DFT results

formula  space group  system  theory  remark  result
the reaction N2H4* + I* → NH2NH* + HI* on Mo(110) precovered with 5.3 I per nm²  -  1.12 nm² cell  harmonic transition-state theory on RPBE//rev-vdW-DF2  the barrier may be too high, as the path starts above the reactants' lowest state  log10(k_rev/s⁻¹) at 300 °C, per site at unit coverages 8.5
wurtzite GaN  #186  F_N–Zn_Ga complex, in its lowest form at each charge  HSE06 hybrid DFT  not checked against measurements  change in defect formation energy at -1.5% volumetric strain under hydrostatic deformation, charge state -1, Fermi level at the VBM 122 meV; change in defect formation energy at -2% biaxial strain in the (001) plane for charge state -1, with the Fermi level at the VBM -32 meV; ΔE_form (-1% strain, uniaxial stress ∥ [100], q = -1, EF at VBM, most stable orientation) -98 meV; ΔE_form (+1% strain, uniaxial stress ∥ [100], q = -1, EF at VBM, most stable orientation) -88 meV
amorphous Si4O5N2 with one added Ag atom  -  charge 0, mean over cells  r2SCAN meta-GGA  a learned potential made the glass; charge or spin leaves the guest in some cells  Bader charge of Ag at the migration saddle point 0.43 e; net spin moment at the transition state of migration 1 Bohr magnetons; NN distance of Ag (migration transition state, TS) 2.25 Å; glass strain energy at the top of the migration barrier 1.58 eV
reactant complex of the gas-phase oxidative addition RhCp(CO) + H2S → RhHCp(SH)(CO)  -  singlet  r2SCAN-D4//ωB97X-D3(BJ)  not checked against measurements  enthalpy relative to the separated reactants at 298 K -143.3 kJ mol⁻¹
Sn_3 cluster on 1L-WS2  -  lowest form found, unreacted with the surface  r2SCAN+rVV10  this method missed its lab check  energy per atom to break the cluster up completely into isolated adatoms on the surface 1.18 eV; detachment energy of one atom to an isolated adatom 1.92 eV; E_bind per atom, free-atom reference (positive = stable) 2.20 eV
amorphous In-Zn-O with In:Zn = 1:3  -  H atom (neighbours Zn at 1.65 Å (which has 4 O), Zn at 1.77 Å (5 O); nearest O at 2.38 and 2.58 Å) at interstitial H (charge -1; as H on metal; nearest metals Zn at 1.7 Å, Zn at 1.8 Å, Zn at 2.4 Å, Zn at 3.0 Å and Zn at 3.3 Å)  HSE06 on r2SCAN geometries  such values missed their lab check, which had only other elements; a learned potential made the glass; it may ionize in a larger cell; usually not the lowest form at this charge  ²H quadrupole coupling C_Q (eQV_zz/h) 0.063 MHz; quadrupole asymmetry parameter η 0.25
4H-SiC  P63mc  Mg on Si's site next to Ti on Si's site, 4H polytype, charge 0, spin 1, on the quasi-cubic site of Si and the quasi-cubic site of Si, about C1 symmetry, nucleus: Si with 4 C at 1.86 to 1.88 Å, 1.86 Å from the atom with the most spin  r2SCAN on HSE06 geometries  the ground state is unsure; the isotropic part lacks core polarization  Si-29 contact hyperfine constant 12.5 MHz; ²⁹Si dipolar hyperfine coupling T (A∥ = a_iso + 2T) -0.34 MHz
argutite (GeO2)  -  Cr_Ge, charge -1, spin 3/2, about D2h symmetry, nucleus: O with 3 Ge at 1.87 to 1.92 Å, 3.94 Å from the atom with the most spin, mean of 8 alike  PBEsol on HSE06 geometries  -  ¹⁷O Fermi contact term -0.66 MHz; electron–nuclear dipolar coupling constant T for ¹⁷O (A∥ = A_iso + 2T) -0.21 MHz; ¹⁷O nuclear quadrupole coupling e²Qq/h 7.78 MHz; net spin within the atom's Voronoi cell 0.002 electrons
isolated Sn atom dissolved interstitially in a-C:H (H atomic fraction 36%)  -  mean over cells' lowest sites  r2SCAN+rVV10 on r2SCAN geometries  not checked against measurements; the glass is a bond-switching model; charge or spin leaves the guest in some cells; inside a band  (+1/+2) double donor level above the valence band -1.17 eV; (0/+1) donor level above the valence band -0.05 eV
Ni-Al compound Ni2Al3  #164  Os_Al, the lowest of the inequivalent sites, rich limits set by the pure elements or spontaneous vacancies, ignoring other compounds  PBEsol on r2SCAN geometries  not checked against measurements  Os impurity formation energy in the Ni-rich limit, referenced to bulk Os 1.38 eV; Os impurity formation energy in the Al-rich limit, referenced to bulk Os 2.42 eV
isolated sulfur adatom supported on monolayer hexagonal BN  -  -  r2SCAN+rVV10  -  shortest interatomic distance to B at the top of the lowest hopping barrier 2.97 Å; vertical distance above the clean surface's outermost atom at the saddle of the minimum-barrier hop 2.87 Å; net Bader charge at the saddle point of the lowest-energy hopping path -0.06 e; magnitude of the adatom's Hirshfeld spin moment at the transition state of the lowest-barrier hop 1.83 Bohr magnetons
clean (11-20) AlN  -  reaction Zn(C2H5)2(g) → ZnC2H5* + C2H5* (dissociative adsorption; ZnC2H5 goes to the N atom and C2H5 to the Al atom) at two bonded surface atoms (bare Al and bare N), 1.07 nm² cell  r2SCAN+rVV10  -  change in zero-point energy upon adsorption, before any reaction 0.01 eV